First-principles data

crystal; case; theory; remark; ΔE relative to the polar Pca2_1 film [meV per formula unit]
antipolar orthorhombic (Pbca) ZrO₂ doped with 3.12 cat.% Be, charge-compensated by oxygen vacancies on 1.56% of the O sites; epitaxial constraint: polar phase (111), biaxial strain +2%, orientation of lowest energy for this phase, 1 SQS, Zr₃₁BeO₆₃; HSE06 on r²SCAN+rVV10 geometries; not checked against measurements; 25.3
P42/nmc-phase HfO₂ whose cation sites are 6.25% Gd and whose O sites are 1.56% vacant, the vacancies compensating the dopant; epitaxial constraint: polar phase (001), biaxial strain -2%, orientation of lowest energy for this phase, 1 SQS, Hf₃₀Gd₂O₆₃; GGA-PBEsol; the same calculation in r2SCAN+rVV10 missed its lab check; 29.3
tetragonal (P42/nmc) ZrO2 with Ti on 12.5% of the cation sites; clamped to the polar phase's (111) plane at -2% biaxial strain, in its own lowest orientation, one quasi-random Zr28Ti4O64 cell; LDA; "the same calculation in r2SCAN+rVV10 missed its lab check; the tetragonal cell is distorted, and is tetragonal only on average"; -20.0
polar orthorhombic (Pca21) HfO₂ with Gd on 12.5% of the cation sites and compensating vacancies on 3.12% of the O sites; epitaxial constraint: polar phase (001), biaxial strain -2%, orientation of lowest energy for this phase, 1 SQS, Hf₂₈Gd₄O₆₂; LDA; not checked against measurements; -24.4
Al-Nb co-doped Pbcn HfO₂ (6.25 cat.% Al, 6.25 cat.% Nb); epitaxial constraint: polar phase (001), biaxial strain 0%, orientation of lowest energy for this phase, 1 SQS, Hf₂₈Al₂Nb₂O₆₄; LDA; not checked against measurements; 105.8
antipolar orthorhombic (Pbca) HfO₂ doped with 6.25 cat.% Y, charge-compensated by oxygen vacancies on 1.56% of the O sites; epitaxial constraint: polar phase (111), biaxial strain +2%, orientation of lowest energy for this phase, 1 SQS, Hf₃₀Y₂O₆₃; LDA; not checked against measurements; -7.1
polar orthorhombic (Pca21) Hf₀.₅Zr₀.₅O₂ with Ba on 3.12% of the cation sites and compensating vacancies on 1.56% of the O sites; epitaxial constraint: polar phase (001), biaxial strain -1%, orientation of lowest energy for this phase, 1 SQS, Zr₁₆Hf₁₅BaO₆₃; r²SCAN+rVV10; not checked against measurements; 0.0
antipolar orthorhombic (Pbca) Hf₀.₅Zr₀.₅O₂ doped with 6.25 cat.% Sr, charge-compensated by oxygen vacancies on 3.12% of the O sites; epitaxial constraint: polar phase (001), biaxial strain 0%, orientation of lowest energy for this phase, 1 SQS, Hf₁₅Zr₁₅Sr₂O₆₂; r²SCAN; not checked against measurements; -18.4
polar Pca2₁ HfO₂ with cation-site fractions of 6.25% Y and 6.25% Nb; epitaxial constraint: polar phase (001), biaxial strain -2%, orientation of lowest energy for this phase, 1 SQS, Hf₂₈Y₂Nb₂O₆₄; LDA; not checked against measurements; -23.9
La-Nb co-doped m-HfO₂ (P21/c), 6.25 cat% La and 6.25 cat% Nb; epitaxial constraint: polar phase (001), biaxial strain +2%, orientation of lowest energy for this phase, 1 SQS, Hf₂₈La₂Nb₂O₆₄; GGA-PBEsol; not checked against measurements; -70.6
antipolar orthorhombic (Pbca) HfO₂ doped with 6.25 cat.% Sc, charge-compensated by oxygen vacancies on 1.56% of the O sites; epitaxial constraint: polar phase (001), biaxial strain +2%, orientation of lowest energy for this phase, 1 SQS, Hf₃₀Sc₂O₆₃; LDA; not checked against measurements; -27.3
polar orthorhombic (Pca21) ZrO₂ with In on 6.25% of the cation sites and compensating vacancies on 1.56% of the O sites; epitaxial constraint: polar phase (001), biaxial strain 0%, orientation of lowest energy for this phase, 1 SQS, Zr₃₀In₂O₆₃; LDA; not checked against measurements; 0.0